According to RPBE//r²SCAN+rVV10, the removal of one surface atom as HfCl4(g) on reorganized form of the bare monoclinic HfO2 (001) facet after removal of 2.8 O/nm² and addition of 2 Cl in place of each (1.05 nm² supercell) (remark: not checked against measurements; a rebuilt layer, which a real surface needn't reach; an upper bound) has a removal energy (at the easiest site found, with any ligands taken from the surface) of 1.96 eV.

According to rev-vdW-DF2//r²SCAN+rVV10, the removal of one surface atom as GeHCl2(g) on bare buckled-dimer Ge(100), p(2×2) cell, following HCl adsorption to 6.3 × 10¹⁴ molecules cm⁻² (1.28 nm² supercell) (remark: not checked against measurements; a rebuilt layer, which a real surface needn't reach; an upper bound) has a removal energy (at the easiest site found, with any ligands taken from the surface) of 2.39 eV.

According to HSE06//r²SCAN+rVV10, the removal of one surface atom as SiCl3(g) on H-passivated Si(111) slab, one H per top Si atom, with 3.5 HCl per square nanometre adsorbed on it (1.15 nm² supercell) (remark: not checked against measurements; a rebuilt layer, which a real surface needn't reach; an upper bound) has a removal energy (at the easiest site found, with any ligands taken from the surface) of 2.62 eV.

At the RPBE//r²SCAN+rVV10 level, the removal of one surface atom as GeH(g) on initially bare Si0.5Ge0.5(100), with buckled dimers (p(2×2)), after adsorbing 0.8 HCl per nm² (1.23 nm² cell) (remark: not checked against measurements; an upper bound; one random arrangement of the alloy) shows a removal energy (at the easiest site found, with any ligands taken from the surface) of 4.86 eV.

At the rev-vdW-DF2//r²SCAN+rVV10 level, the removal of one surface atom as Ni(g) on NiAl(110) slab, initially bare, with Br surface coverage of 17.3 atoms per square nanometre (0.92 nm² supercell) (remark: not checked against measurements; a rebuilt layer, which a real surface needn't reach; an upper bound) shows a removal energy (at the easiest site found, with any ligands taken from the surface) of 4.11 eV.

According to rev-vdW-DF2//r²SCAN+rVV10, the removal of one surface atom as Cu(g) on initially bare Cu(100), after adsorbing 1.0 O per nm² (1.01 nm² cell) (remark: not checked against measurements; an upper bound) has a removal energy (at the easiest site found, with any ligands taken from the surface) of 4.11 eV.

At the RPBE//r²SCAN+rVV10 level, the removal of one surface atom as MoF(g) on slab of Mo(110) with preadsorbed O (0.50 ML, 2×1 pattern, threefold hollow positions) and 14.3 F atoms subsequently adsorbed per nm² (1.12 nm² supercell) (remark: not checked against measurements; a rebuilt layer, which a real surface needn't reach; an upper bound) shows a removal energy (at the easiest site found, with any ligands taken from the surface) of 4.34 eV.

At the rev-vdW-DF2//r²SCAN+rVV10 level, the removal of one surface atom as H2O(g) on rearranged form of amorphous SiO2 with free OH, after adsorbing 4.1 HCl per nm² (1.45 nm² cell) (remark: not checked against measurements; a rebuilt layer, which a real surface needn't reach; an upper bound; one patch of a glass that a learned potential made) shows a removal energy (at the easiest site found, with any ligands taken from the surface) of 0.58 eV.